[r2SCAN-D4//ωB97X-D3(BJ)] gas-phase dissociative ionization e⁻ + Cu(acac)2 → Cu(acac) + acac⁺ (rearranged) + 2 e⁻, acac: acetylacetonato (remark: not checked against measurements): thermochemical threshold Eth(0 K) = 11.88 eV
[CCSD(T)//ωB97X-D3(BJ)] Cl⁻ + ZrBr⁺ ion-pair channel of gas-phase ZrClBr under electron impact (remark: not checked against measurements): thermochemical threshold Eth(0 K) = 8.37 eV
[r2SCAN-D4//ωB97X-D3(BJ)] gas-phase dissociative electron attachment e⁻ + SiBr(NMe2) → SiBr + NMe2⁻ (remark: not checked against measurements): thermochemical threshold Eth(0 K) = 3.35 eV
[ωB97M-V//ωB97X-D3(BJ)] gas-phase ion-pair formation e⁻ + MoCl2(NCMe)2 → MoCl2(NCMe)⁻ + MeCN⁺ + e⁻, NCMe: acetonitrile (remark: not checked against measurements; a ground state's spin is unsure): thermochemical threshold Eth(0 K) = 10.85 eV
[ωB97M-V//ωB97X-D3(BJ)] gas-phase dissociative electron attachment e⁻ + RuMe2 → RuMe + CH3⁻ (remark: not checked against measurements): thermochemical threshold Eth(0 K) = 2.25 eV
[CCSD(T)//ωB97X-D3(BJ)] the gas-phase dissociative ionization e⁻ + CuH → Cu + H⁺ + 2 e⁻ (remark: not checked against measurements): thermochemical threshold Eth(0 K) = 16.34 eV
[ωB97M-V//ωB97X-D3(BJ)] gas-phase dissociative ionization e⁻ + Co(EtCp)2 → Co(EtCp)⁺ + EtCp + 2 e⁻ (remark: not checked against measurements): thermochemical threshold Eth(0 K) = 10.15 eV
[ωB97M-V//ωB97X-D3(BJ)] gas-phase dissociative ionization e⁻ + CH2FCH=CH2 → C2H3⁺ + CH2F + 2 e⁻, parent molecule: 3-fluoropropene: thermochemical threshold Eth(0 K) = 12.80 eV
[r2SCAN-D4//ωB97X-D3(BJ)] the gas-phase dissociative electron attachment e⁻ + RuH2F2 → RuHF2 + H⁻ (remark: not checked against measurements): thermochemical threshold Eth(0 K) = 1.83 eV
[B2GP-PLYP-D3(BJ)//ωB97X-D3(BJ)] gas-phase ion-pair formation e⁻ + W(NtBu)2 → W(NtBu)⁻ + NtBu⁺ (rearranged) + e⁻ (remark: not checked against measurements): thermochemical threshold Eth(0 K) = 11.27 eV
[PBE0-D3(BJ)//ωB97X-D3(BJ)] gas-phase dissociative ionization e⁻ + dmp → (CH3)2NCH2CH2 + CH2⁺ + 2 e⁻, parent molecule: 3-dimethylaminopropyl radical (remark: not checked against measurements): thermochemical threshold Eth(0 K) = 14.64 eV
[ωB97M-V//ωB97X-D3(BJ)] gas-phase dissociative electron attachment e⁻ + MoMeF4 → MoF4 + CH3⁻ (remark: not checked against measurements): thermochemical threshold Eth(0 K) = 1.77 eV